Simulation summary

At the GGA-PBEsol level, the (100) face of Ba$_{2}$Pd intermetallic [P4/mmm] shows an E$_{vac}$ − E$_{F}$ of 2.51 eV.
According to r2SCAN+rVV10, the (100) face of HgGeSe [P2$_{1}$/m] has an E$_{vac}$ − E$_{F}$ of 4.32 eV.
At the r2SCAN+rVV10 level, the (02$\bar{2}$1) face of Au$_{2}$Zn$_{3}$ intermetallic [P$\bar{3}$m1] shows an E$_{vac}$ − E$_{F}$ of 4.30 eV.
According to r²SCAN, the (001) face of tantalum oxide Ta$_{8}$O [I4/mmm] has an E$_{vac}$ − E$_{F}$ of 3.41 eV.
At the r²SCAN level, the (201) face of titanium technetium carbide Ti$_{2}$Tc$_{2}$C$_{3}$ [C2/m] shows an E$_{vac}$ − E$_{F}$ of 4.28 eV.
At the r²SCAN level, the (101) face of CoGaAl intermetallic [Pnma] (NM calculation) shows an E$_{vac}$ − E$_{F}$ of 4.14 eV.
At the r²SCAN level, the (221) face of L12 AgAu$_{3}$ [Pm$\bar{3}$m] shows an E$_{vac}$ − E$_{F}$ of 4.83 eV.
According to r²SCAN, the (001) face of niobium digermanide [Pnma] has an E$_{vac}$ − E$_{F}$ of 4.44 eV.
At the r²SCAN level, the (100) face of rock-salt indium nitride shows an E$_{vac}$ − E$_{F}$ of 4.30 eV.
At the r²SCAN level, the (103) surface of La2ZnO2 [I4/mmm] shows an E$_{vac}$ − E$_{F}$ of 2.41 eV.
According to r²SCAN, the (210) face of D03 Ta$_{3}$W [Fm$\bar{3}$m] has an E$_{vac}$ − E$_{F}$ of 4.11 eV.
According to r²SCAN, the (101) face of RaHg intermetallic [Cmcm] has an E$_{vac}$ − E$_{F}$ of 2.41 eV.
At the r²SCAN level, the (112) face of TaW$_{3}$ intermetallic [Immm] shows an E$_{vac}$ − E$_{F}$ of 4.77 eV.
According to r²SCAN, the (11-22) surface of BaCu2 [P6/mmm] has an E$_{vac}$ − E$_{F}$ of 2.52 eV.
At the r²SCAN level, the (210) face of WOI$_{4}$ [I4/m] shows an E$_{vac}$ − E$_{F}$ of 5.68 eV.
At the GGA-PBEsol level, the (0001) face of SrCu$_{2}$Al intermetallic [P6$_{3}$/mmc] shows an E$_{vac}$ − E$_{F}$ of 2.27 eV.